| Compound | Space group | Case | Theory | Remark | Result |
|---|---|---|---|---|---|
| gaseous [In(NEtMe)3]2 | - | - | PBE0-D3(BJ) | - | shortest In-N bond in the coordination sphere of the central atom 2.038 Å; longest In–N coordination distance at the In center 2.252 Å; intrinsic atomic orbital (IAO) charge of the central In atom 0.97 e; QTAIM atomic charge q(In) at the central atom 1.64 e; spacing between the two central atoms 3.236 Å |
| *Si3H8 → *SiH3SiH2 + *SiH3 on the Si-terminated (111) facet of NiSi2 | - | - | rev-vdW-DF2 | - | r‡(Si–Si), breaking bond 2.62 Å; TS imaginary mode frequency with a frozen slab (absolute value) 162 cm-1; net charge on the adsorbate at the saddle point (Bader partitioning) 0.02 e; zero-point energy correction to the forward activation energy -0.05 eV |
| amorphous In-Ga oxide (In:Ga = 3:1) | - | O atom (bonded to 2 In and 2 Ga; 3.09 Å from the defect) at an O vacancy holding one H (charge +1; as H on metal; the missing O was bonded to 3 In and 1 Ga; nearest metals Ga at 1.7 Å, In at 2.2 Å, In at 2.5 Å, Ga at 3.3 Å and In at 3.4 Å) | HSE06 on r2SCAN geometries | such values missed their lab check; a learned potential made the glass; the sign means little, as η is near 1 | ¹⁷O C_Q -2.86 MHz |
| NH2/NH3-terminated AlN(0001), with NH2 on 3/4 and NH3 on 1/4 of the topmost Al atoms | - | full inhibitor layer of butylphosphonic acid (bound by BuPO3H2 → PC4H10O3* + H*), 1.00 nm² supercell, coverage of 4.0 molecules/nm² | r2SCAN+rVV10 | some protons have moved; the polar slab has an unscreened field; this layer may not form | vdW surface coverage fraction 0.98; widest opening diameter 0.9 Å; ⟨z_top⟩ of the adsorbed molecules relative to the surface 8.2 Å |
| Ti at the Σ19 (116)[1-10] symmetric tilt grain boundary in bcc Mo | - | substituting for Mo, 1.63 solute atoms per nm² | LAK + Landauer transport | the same calculation in r2SCAN missed its lab check on pure metals' clean boundaries; may not be converged | change in specific resistance relative to the clean grain boundary -0.024 fΩ m²; area-normalized resistance 0.873 fΩ m²; average electron reflection coefficient 51.0 %; G/A (Landauer) 0.5838 ×10¹⁵ S/m² |
| layered hexagonal Al0.75Sc0.25N alloyed with La (16.7% of the cation sublattice), flat layers imposed | - | epitaxially strained to the (0001) plane of the wurtzite phase at +2% biaxial strain, single Al28Sc12La8N48 SQS | r2SCAN | not checked against measurements | a-axis length 3.437 Å; c-axis lattice parameter 4.791 Å |
| Ge (Fd-3m) with Al on 1.56% of the Ge sites (6.8×10²⁰ cm⁻³) | - | periodic array of neutral dopants, at the undoped r2SCAN lattice, no spin-orbit coupling, conduction band edge taken at L | HSE06 on r2SCAN geometries | not checked against measurements | impurity scattering potential for holes (rms matrix element times cell volume) at q = 0.55 Å⁻¹ and 0.38 eV from the valence band edge 46 eV Å³ |
| atomic P adsorbed on Si-terminated tetragonal MoSi2(112) | - | - | rev-vdW-DF2 | the surface itself rearranges | net Bader charge of the adsorbate -1.05 e; change in work function due to adsorption of one adsorbate per 1.24 nm² 0.04 eV; harmonic ν_max of the adsorbate 343 cm-1 |
| gas-phase dissociative ionization e⁻ + Bi(NMe2)3 → Bi(NMe2)2⁺ + NMe2 + 2 e⁻ | - | - | r2SCAN-D4//ωB97X-D3(BJ) | not checked against measurements | thermochemical threshold E_th(0 K) 7.78 eV |
| wurtzite GaN | P63mc | Si–Li complex (Si(Ga)–Li(Ga)), charge -1, Cs symmetry, local vibrational mode: the highest of 5 found about its light atoms, mainly a stretch of N-Si | HSE06 at r2SCAN's lattice | further local modes may be missing | harmonic frequency 876 cm-1 |
| h-BN | - | substitutional Ru impurity at the B site (Ru(B)), μ_i = μ_i(pure element) for every species | rev-vdW-DF2 with HSE06 band edges | not converged with the cell's size; not checked against measurements | defect formation enthalpy with the Fermi energy at midgap 7.73 eV; most stable charge state with the Fermi level at midgap 0.00 e |
| bare Mo(110) as against amorphous SiO2 with 4.1 × 10¹⁴ OH/cm² | - | initial uptake of tricarbonyl(cycloheptatriene)molybdenum after the inhibitor pyridine (100 Pa; a layer with a one-molecule gap in each cell wherever it stays), precursor partial pressure 10 Pa | transition-state theory on rev-vdW-DF2//r2SCAN+rVV10 (no better than guessing on published processes) | this method missed its lab check on sticking probabilities; first steps on ideal surfaces, not a film's selectivity; one patch of a glass that a learned potential made; the limits are for a further step that takes 1 s or no time; the slab has a lower form; this approach missed its lab check on selectivity; uptake on Mo(110) is rough; uptake on SiO2 may be too low | lower bound on the base-10 logarithm of the uptake rate on Mo(110) relative to SiO2 at 150 °C -12.3; lower bound on the base-10 logarithm of the uptake rate on Mo(110) relative to SiO2 at 250 °C -10.3; lower bound on the base-10 logarithm of the uptake rate on Mo(110) relative to SiO2 at 350 °C -9.0; upper end of the range of log10(rate on Mo(110) / rate on SiO2) for uptake at 150 °C -10.5; upper end of the range of log10(rate on Mo(110) / rate on SiO2) for uptake at 250 °C -6.5; upper end of the range of log10(rate on Mo(110) / rate on SiO2) for uptake at 350 °C -3.7 |
| gaseous CaBr | - | name: calcium monobromide | binary-encounter-Bethe (BEB) theory on Hartree-Fock orbitals with an ωB97M-V threshold | not checked against measurements | electron-impact total ionization cross section (TICS) at 50 eV 9.45 Å²; electron-impact total ionization cross section (TICS) at 70 eV 8.84 Å²; electron-impact total ionization cross section (TICS) at 100 eV 7.79 Å²; electron-impact total ionization cross section (TICS) at 200 eV 5.40 Å²; electron-impact total ionization cross section (TICS) at 500 eV 2.87 Å²; electron-impact total ionization cross section (TICS) at 1000 eV 1.67 Å² |
| O-deficient, Gd-doped monoclinic Hf0.5Zr0.5O2 (P21/c), 6.25% of cation sites holding Gd and 1.56% of O sites empty for charge neutrality | - | fully relaxed Hf15Zr15Gd2O63 supercell, one special quasi-random structure | r2SCAN+rVV10 | not checked against measurements | shortest pseudocubic lattice parameter 5.154 Å; second-longest pseudocubic lattice parameter 5.212 Å; largest pseudocubic lattice parameter 5.316 Å |
| bare (0001) face of ruthenium | - | (cyclopentadienyl)tris(dimethylamido)hafnium adsorbed on a full inhibitor layer of trichloro(propyl)silane (bound by Si(nPr)Cl3 → SiC3H7Cl* + 2 Cl*; 1.3 per nm²), less one molecule per cell,, A = 1.57 nm², P = 10 Pa | transition-state theory on optB88-vdW//r2SCAN+rVV10 | not checked against measurements; the inhibitors move aside, over an unknown barrier; with estimated vibrations | log10 of the equilibrium site occupancy (fraction of sites) by the intact molecule at 250 °C, neglecting reactions 0.0 |
| single Mo adatom at a close-packed step on the Ir(100) surface | - | - | transition-state theory on PBEsol with r2SCAN+rVV10's prefactor | the same calculation in r2SCAN+rVV10 missed its lab check on barriers; the prefactor is assumed, and may be tenfold off | rate constant k(25 °C) per path for descent of the step by the exchange mechanism 1.8e-08 s⁻¹; rate constant k(100 °C) per path for descent of the step by the exchange mechanism 0.00022 s⁻¹; rate constant k(250 °C) per path for descent of the step by the exchange mechanism 9.8 s⁻¹; rate constant k(400 °C) per path for descent of the step by the exchange mechanism 3800 s⁻¹ |